1. am-SiO2 with a surface OH concentration of 4.1 per nm², N atom (in C11H24HfN3; bonded to 2 C and Hf; one of 2 alike) of reacted HfCp(NMe2)3 (turned into C11H24HfN3 (with H from the slab, on O)), coverage = 0.69/nm2: r²SCAN ΔSCF on r²SCAN+rVV10 geometries (remark: its lab check passed, but had no case like this; one small patch, and a learned potential made the glass; the surface is metastable, as it has a lower form; other products may be lower) BE(N 1s) relative to E_vac of the surface prior to adsorption (single-line experimental calibration) 402.80 eV
2. hydroxylated monoclinic ZrO2(-111), with 4.5 bridging OH per nm², N atom (in C7H11HfN; bonded to 2 C and Hf, and to Zr of the surface) of the adsorbed product of the step O-H* + O-Hf(C5H5)(NMe2)2* → (O)2Hf(C5H5)(NMe2)* + HNMe2 (earlier: HfCp(NMe2)3 binds at O-H and loses NMe2 as HNMe2), coverage 0.75 per nm²: HSE06 ΔSCF on r²SCAN+rVV10 geometries (remark: its lab check passed, but had no case like this; the product may have lower forms) BE(N 1s) relative to E_vac of the surface prior to adsorption (single-line experimental calibration) 402.92 eV
3. bare CoSi2(111) slab whose topmost trilayer is Si–Co–Si, N atom (in N2; bonded to N, and to Co of the surface) of reacted N2O (split into N2 (on Co) and O (on Si)), coverage = 0.91/nm2: PBEsol ΔSCF on r²SCAN+rVV10 geometries (remark: its lab check passed, but had no case like this; other products may be lower) N 1s core-level binding energy (CLBE, Fermi-level reference, aligned to one measured peak) 400.09 eV
4. clean TiN(100) surface, N atom (bonded to 2 C and Ta; N-C 1.44 to 1.46 Å, N-Ta 2.05 Å) of intact adsorbed Ta(NMe2)5, coverage = 0.86/nm2: r²SCAN ΔSCF on r²SCAN+rVV10 geometries (remark: its lab check passed, but had no case like this; the hole is probably overscreened in this small cell) N 1s core-level binding energy (CLBE, Fermi-level reference, aligned to one measured peak) 398.67 eV, N 1s core-level shift with respect to the substrate line 1.45 eV, final-state (screening) contribution to the N 1s binding energy shift from the substrate line 0.90 eV
5. hydroxylated monoclinic HfO2(-111), with 2.3 terminal OH and 2.3 bridging OH per nm², N atom (in C10H31N5Ta; bonded to 2 C and Ta; one of 4 alike) of reacted Ta(NMe2)5 (turned into C10H31N5Ta (with H from the slab, on Hf and O)), coverage 0.76 per nm²: PBEsol ΔSCF on r²SCAN+rVV10 geometries (remark: its lab check passed, but had no case like this; other products may be lower) BE(N 1s) relative to E_vac of the surface prior to adsorption (single-line experimental calibration) 402.45 eV
6. β-Si3N4(0001) with 6.0 NH2 and 6.0 NH per nm², surface N atom (bonded to 2 H and Si, and to Hf of the adsorbate; 0.2 Å above the adsorbate-free surface's top heavy atom) beside the adsorbed product of the step N-H* + Hf(NEt2)4 → N-Hf(NEt2)3* + HNEt2, coverage 0.67 per nm²: HSE06 ΔSCF on r²SCAN+rVV10 geometries (remark: its lab check passed, but had no case like this; the product may have lower forms) BE(N 1s) relative to E_vac of the surface prior to adsorption (single-line experimental calibration) 402.54 eV, N 1s core-level shift with respect to the substrate line 2.10 eV
7. Si(100)-(2×1) slab with one OH at the same end of every dimer in a row and one H at the opposite end, N atom (in C12H33HfN4; bonded to 2 C and Hf; accepting an H bond from O; one of 3 alike) of reacted Hf(NEtMe)4 (turned into C12H33HfN4 (with H from the slab, on O)), coverage = 0.42/nm2: PBEsol ΔSCF on r²SCAN+rVV10 geometries (remark: its lab check passed, but had no case like this; other products may be lower) BE(N 1s) relative to E_vac of the surface prior to adsorption (single-line experimental calibration) 402.22 eV
8. TiO2(001) (anatase, hydroxylated, terminal OH at 4.7 nm⁻²), N atom (in C6H6N; bonded to H and C, and to Ti of the surface) of the adsorbed product of the step OH* + aniline → NHPh* + H2O, coverage = 0.78/nm2: r²SCAN ΔSCF on r²SCAN+rVV10 geometries (remark: the real surface's full reconstruction is left out; the product may have lower forms) BE(N 1s) relative to E_vac of the surface prior to adsorption (single-line experimental calibration) 402.97 eV
9. gaseous tris(dimethylamido)antimony (Sb(NMe2)3), N atom (bonded to 2 C and Sb; one of 3 alike), free molecule: HSE06 ΔSCF on r²SCAN+rVV10 geometries (remark: its lab check passed, but lacked some of these elements) N 1s core-electron binding energy (CEBE) relative to vacuum after calibration to a single measured line 403.35 eV, ΔBE(N 1s) vs. gas-phase NH3 (reference N bonded to 3 H) -2.17 eV
10. GaN(10-10) with 1 ML of NH2 on Ga and 1 ML of H on N (1 ML = one per top-layer atom of that element), surface N atom (bonded to H and Ga, and to Si of the adsorbate; accepting an H bond from N, donating an H bond to N; 0.1 Å above the adsorbate-free surface's top heavy atom) beside the adsorbed product of the step N-H* + SiMe3(NMe2) → N-SiMe3* + HNMe2, coverage = 1.01/nm2: HSE06 ΔSCF on r²SCAN+rVV10 geometries (remark: its lab check passed, but had no case like this; the product may have lower forms) BE(N 1s) relative to E_vac of the surface prior to adsorption (single-line experimental calibration) 401.36 eV, N 1s core-level shift with respect to the substrate line 0.18 eV
11. bare RuAl(110), N atom (in C2H7NSi; bonded to 2 C and Si, and to Al of the surface) of reacted SiH3(NMe2) (split into C2H7NSi (on Al and Ru) and 2 × H (on Ru)), coverage 1.00 per nm²: r²SCAN ΔSCF on r²SCAN+rVV10 geometries (remark: its lab check passed, but had no case like this; other products may be lower) N 1s core-level binding energy (CLBE, Fermi-level reference, aligned to one measured peak) 398.47 eV
12. bare (001) surface of C54-TiSi2, N atom (in C8H24N4Ta; bonded to 2 C and Ta, and to Ti of the surface; one of 2 alike) of reacted Ta(NMe2)5 (split into C8H24N4Ta (on Si and Ti) and C2H6N (on Ti)), coverage = 0.64/nm2: PBEsol ΔSCF on r²SCAN+rVV10 geometries (remark: its lab check passed, but had no case like this; the thin slab distorts; the surface is metastable, as it has a lower form; other products may be lower) N 1s core-level binding energy (CLBE, Fermi-level reference, aligned to one measured peak) 398.42 eV
13. a-HfO2/a-SiO2 between TiN(001) electrodes with 1.7 extra O atoms per nm², N atom (bonded to 5 Ti at 2.06 to 2.15 Å; 2.4 Å from the defect's centre; in the electrode's outer plane against the amorphous HfO2) at Al on Hf's site (2.4 Å into the amorphous HfO2 from the electrode's outer plane) in a stack: LAK ΔSCF on r²SCAN geometries (remark: atoms' shifts narrowly missed their lab check; one small model of the interface; includes a wider rearrangement of the stack) N 1s core-electron binding energy (CEBE) from the Fermi level, with one-line calibration to experiment 396.65 eV, N 1s XPS chemical shift from the mean line of the electrode interior in the defect-free stack -0.47 eV
14. bare Ru(0001), N atom (in C2H6N; bonded to 2 C, and to Ru of the surface) of reacted W(NtBu)2(NMe2)2 (split into C10H24N3W (on Ru) and C2H6N (on Ru)), coverage 0.63 per nm²: r²SCAN ΔSCF on r²SCAN+rVV10 geometries (remark: its lab check passed, but had no case like this; other products may be lower) N 1s core-level binding energy (CLBE, Fermi-level reference, aligned to one measured peak) 397.43 eV
15. MgO with a hydroxylated (111) face carrying bridging OH at an areal density of 13.1 nm⁻², N atom (in C6H6N; bonded to H and C, and to 3 Mg of the surface; donating 2 H bonds to O) of the adsorbed product of the step OH* + aniline → NHPh* + H2O, coverage = 1.09/nm2: HSE06 ΔSCF on r²SCAN+rVV10 geometries (remark: the product may have lower forms) BE(N 1s) relative to E_vac of the surface prior to adsorption (single-line experimental calibration) 400.06 eV
16. clean c-TaN(100) with a distorted structure, surface N atom (bonded to 4 Ta, and to Si of the adsorbate; 0.3 Å above the adsorbate-free surface's top heavy atom) beside reacted SiHMe3 (split into C3H9Si (on N) and H (on Ta)), coverage = 0.65/nm2: r²SCAN ΔSCF on r²SCAN+rVV10 geometries (remark: its lab check passed, but had no case like this; the thin slab distorts; the surface is metastable, as it has a lower form; the slab is probably too thin, so it may be 0.4 eV off; other products may be lower) N 1s core-level binding energy (CLBE, Fermi-level reference, aligned to one measured peak) 398.10 eV, N 1s core-level shift with respect to the substrate line -0.32 eV, N 1s XPS shift due to initial-state effects, measured from the substrate's own peak -0.66 eV, final-state (screening) contribution to the N 1s binding energy shift from the substrate line 0.34 eV
17. Ir(111), with a quarter layer of O in fcc hollows (2×2), N atom (in C10H28N5Ta; bonded to 2 C and Ta; N-C 1.32 to 1.47 Å, N-Ta 2.23 Å) of reacted Ta(NMe2)5 (split into C10H28N5Ta (on Ir and O) and 2 × H (on Ir)), coverage 0.98 per nm²: r²SCAN ΔSCF on r²SCAN+rVV10 geometries (remark: its lab check passed, but had no case like this; other products may be lower) N 1s core-level binding energy (CLBE, Fermi-level reference, aligned to one measured peak) 397.49 eV
18. unpassivated germanium (100) in the p(2×2) tilted-dimer structure, N atom (in C2H6N; bonded to 2 C, and to Ge of the surface) of the adsorbed product of the step Hf(NMe2)4 → Hf(NMe2)3* + NMe2*, coverage = 0.78/nm2: HSE06 ΔSCF on r²SCAN+rVV10 geometries (remark: its lab check passed, but had no case like this; the product may have lower forms) BE(N 1s) relative to E_vac of the surface prior to adsorption (single-line experimental calibration) 402.54 eV
19. adsorbate-free Cu (111) facet, N atom (bonded to 2 C and Hf, and to Cu of the surface; one of 3 alike) of intact adsorbed HfCp(NMe2)3, coverage = 0.67/nm2: RPBE ΔSCF on r²SCAN+rVV10 geometries (remark: its lab check passed, but had no case like this) N 1s core-level binding energy (CLBE, Fermi-level reference, aligned to one measured peak) 398.58 eV
20. clean NiSi(010) surface (indexed in Pnma with b as the shortest axis), N atom (bonded to N and O, and to Si of the surface) of intact adsorbed N2O, coverage = 0.89/nm2: r²SCAN ΔSCF on r²SCAN+rVV10 geometries (remark: its lab check passed, but had no case like this; the thin slab distorts; the surface is metastable, as it has a lower form; at best metastable, as a reacted form is lower; a bond of the surface opens) N 1s core-level binding energy (CLBE, Fermi-level reference, aligned to one measured peak) 399.59 eV
21. adsorbate-free W (110) facet, N atom (in C6H18N3Ti; bonded to 2 C and Ti) of the adsorbed product of the step Ti(NMe2)4 → Ti(NMe2)3* + NMe2*, coverage = 0.88/nm2: PBEsol ΔSCF on r²SCAN+rVV10 geometries (remark: its lab check passed, but had no case like this; the product may have lower forms) N 1s core-level binding energy (CLBE, Fermi-level reference, aligned to one measured peak) 397.92 eV
22. amorphous HfO2 layer between (001)-oriented TaN electrodes, N atom (bonded to 5 Ta at 2.20 to 2.24 Å; in the electrode's outer plane) in a stack: PBEsol ΔSCF on r²SCAN geometries (remark: atoms' shifts narrowly missed their lab check; one small model of the interface) N 1s core-electron binding energy (CEBE) from the Fermi level, with one-line calibration to experiment 397.68 eV, EB(N 1s) − mean EB(N 1s, electrode interior) -0.48 eV, ΔEB(N 1s, initial state) relative to the electrode interior mean -0.55 eV, final-state effect on the nitrogen 1s binding energy relative to the average inside the electrode 0.07 eV
23. bare α-Al2O3(0001), N atom (bonded to 3 H, and to Al of the surface) of intact adsorbed NH3, coverage 0.73 per nm²: PBEsol ΔSCF on r²SCAN+rVV10 geometries BE(N 1s) relative to E_vac of the surface prior to adsorption (single-line experimental calibration) 407.28 eV
24. am-InGaZnO4 with a surface OH concentration of 6.9 per nm², N atom (bonded to 2 C and Si) of intact adsorbed SiH(NMe2)3, coverage = 0.86/nm2: PBEsol ΔSCF on r²SCAN+rVV10 geometries (remark: its lab check passed, but had no case like this; one small patch, and a learned potential made the glass; the surface is metastable, as it has a lower form; at best metastable, as a reacted form is lower) BE(N 1s) relative to E_vac of the surface prior to adsorption (single-line experimental calibration) 402.85 eV